## Hf2PtP (space group P21/m, no. 11)
r2SCAN results
modulus of rigidity (G): 86.8 GPa
Young's modulus: 224 GPa
Poisson's ratio σ: 0.29
calculated density: 13.6 g/cm³
bulk modulus of elasticity: 179 GPa
universal anisotropy index (5G_V/G_R + K_V/K_R − 6): 0.53

## Ta2V3C4 (space group C2/m, no. 12)
r2SCAN results
absorption cross section per unit volume of a small sphere in water from 400 to 700 nm: 13 μm²/μm³
absorption cross section per unit volume of a small sphere in water from 700 to 1350 nm: 5.1 μm²/μm³

## Cs2UBr2Cl4 (space group I4/mmm, no. 139)
HSE06 results
computed direct gap E_g^dir: 3.21 eV

## cubic Cr3B7O13Br boracite
HSE06 results
computed energy gap: 4.34 eV